{"compound": "electron-attachment-induced cleavage of vapor-phase SeH(SiH3) into neutral Se(SiH3) and the atomic hydrogen anion", "method": "PBE0-D3(BJ)//ωB97X-D3(BJ)", "remark": "not checked against measurements", "thermochemical threshold at 0 K [eV]": 2.60}
{"compound": "extra F atom on the surface of free-standing pentagonal monolayer PdS2", "method": "rev-vdW-DF2", "remark": "such values missed their lab check", "trap level Et − Ev (+/0) [eV]": 0.27, "trap depth Ec − Et (+/0) [eV]": 1.02, "vacuum-aligned ε(+1/0) [eV]": -5.51, "trap level Et − Ev (0/−) [eV]": 0.73, "trap depth Ec − Et (0/−) [eV]": 0.57, "vacuum-aligned ε(0/-1) [eV]": -5.05}
{"compound": "amorphous oxide with a metal composition of In:Ga:Zn = 2:1:1", "system": "O atom (of a hydroxyl; neighbours Ga at 1.87 Å (which has 4 O), Ga at 1.94 Å (6 O); H at 1.007 Å; 1.01 Å from the defect) at interstitial H (charge +1; as a hydroxyl; nearest metals Ga at 2.3 Å, In at 2.4 Å, Ga at 2.5 Å, Ga at 2.8 Å and In at 3.0 Å), 1 eV smearing, energy calibration from the experimental ZnO peak position", "method": "r2SCAN with half a core hole", "remark": "not checked against measurements; a learned potential made the glass", "O K-edge peak absorption cross section (single peak) [Mb]": 1.44}
{"compound": "the reaction Ru(Me-amd)2(CO)2* + O* → Ru(Me-amd)(CO)2* + CH3NC(CH3)(O)NCH3* on Ru(10-11)", "system": "Me-amd: N,N'-dimethylacetamidinate", "method": "rev-vdW-DF2", "remark": "this method missed its lab check; the saddle is only one stage's, and another may be higher; DFT didn't follow the whole path", "reaction barrier referenced to the separately adsorbed reactants [eV]": 1.82}
{"compound": "hydroxylated (0001) surface of α-Al2O3 with a bridging OH density of 15.3 nm⁻²", "system": "reaction O-H* + O-SiH2Cl* → (O)2SiH2* + HCl (later ligand exchange; following O-H* + SiH2Cl2 → O-SiH2Cl* + HCl; the grafted Si is bonded to one O of the surface), surface supercell of 1.37 nm²", "method": "rev-vdW-DF2//r2SCAN+rVV10", "remark": "r2SCAN+rVV10 missed its lab check on barriers", "ΔE‡ [eV]": 0.50, "ΔE‡_rev (referenced to an intermediate) [eV]": 0.15, "overall activation energy, largest rise from any state to a later one, with desorption included [eV]": 0.73}
{"compound": "an O vacancy near the interface of amorphous HfO2 on amorphous Al2O3", "system": "0.9 Å into the amorphous Al2O3 from interface 1, total charge +1, reaction: H in the O vacancy → the vacancy + H on a nearby anion", "method": "DFT-r2SCAN", "remark": "one path at one site in one model; not checked against measurements", "forward reaction barrier [eV]": 3.07}
{"compound": "amorphous oxide with a metal composition of In:Ga:Zn = 5:1:6", "system": "O atom (bonded to 3 In at 2.09 to 2.10 Å), pristine structure from quench run 3", "method": "LAK on r2SCAN geometries", "remark": "such values missed their lab check; a learned potential made the glass", "electric quadrupole coupling constant C_Q of the O-17 nucleus [MHz]": 4.15}
{"compound": "gaseous 1-isopropylcyclopentadiene (iPrCpH)", "system": "C atom (bonded to 2 H and 2 C), single molecule in vacuum", "method": "r2SCAN ΔSCF on r2SCAN+rVV10 geometries", "C 1s CEBE (vs. vacuum, calibrated to one measured line) [eV]": 290.61, "C 1s chemical shift referenced to the carbon atom bonded to 4 H in the free CH4 molecule [eV]": -0.23, "initial-state term of ΔEB(C 1s) relative to C attached to 4 H in CH4 gas [eV]": 0.67, "final-state component ΔE_final of the C 1s shift from C bonded to 4 H in CH4 gas [eV]": -0.90}
{"compound": "bare Mo(110)", "system": "reaction C5H14NSi* + H2O → SiMe3(NMe2) + OH* at a full inhibitor layer of (dimethylamino)trimethylsilane (bound by SiMe3(NMe2) → SiC5H14N* + ½ H2; 2.0 per nm²), 1.54 nm² cell, gas at 10 Pa", "method": "transition-state theory on r2SCAN+rVV10", "remark": "this method missed its lab check on layers' densities and losses; includes a rearrangement of the surface", "Arrhenius Ea of the reaction from the adsorbed state at 250 °C [eV]": 0.47, "log₁₀ of the Arrhenius prefactor for the surface reaction starting from the adsorbed state, in s⁻¹, at 250 °C": 12.7, "log10(k/s⁻¹) from the adsorbed state at 250 °C": 8.1}
{"compound": "gaseous GaMe", "system": "name: methylgallium", "method": "B2GP-PLYP-D3(BJ)//ωB97X-D3(BJ)", "remark": "not checked against measurements", "adiabatic ionization potential [eV]": 7.76}
{"compound": "amorphous InGaO_x (In/Ga = 1/1)", "system": "O atom (neighbours Ga at 1.83 Å (which has 4 O), In at 2.14 Å (4 O), In at 2.17 Å (6 O); 2.18 Å from the defect) at an O vacancy (charge +2; the missing O was bonded to 1 In and 2 Ga; nearest metals Ga at 2.3 Å, Ga at 2.3 Å, Ga at 2.6 Å, Ga at 2.8 Å and In at 3.1 Å)", "method": "LAK with a full core hole on r2SCAN geometries", "remark": "such values missed their lab check; a learned potential made the glass", "O K-edge onset energy relative to that of the same atom in the defect-free cell [eV]": -0.24, "shift in the center of gravity of the O K-edge absorption relative to the same atom without the defect [eV]": -0.13}
{"compound": "amorphous In-Ga-Zn oxide (In:Ga:Zn = 2:3:1)", "system": "O atom (bonded to 3 Ga; 3.21 Å from the defect) at interstitial H (charge -1; as a hydroxyl; nearest metals Ga at 2.5 Å, Ga at 2.7 Å, In at 2.8 Å, In at 3.0 Å and Ga at 3.2 Å)", "method": "DFT-r2SCAN", "remark": "such values missed their lab check; a learned potential made the glass; it may ionize in a larger cell; metals trap two of the electrons, and in HSE06 such forms are almost never as stable as charge +1", "electric quadrupole coupling constant C_Q of the O-17 nucleus [MHz]": 5.97, "η (EFG)": 0.51}